Computed values

- ZrTi2N3 (space group P-3m1), neutral N vacancy (next to 6 Ti), 24-atom cell, from the pure elements: DFT-PBEsol formation energy 2.97 eV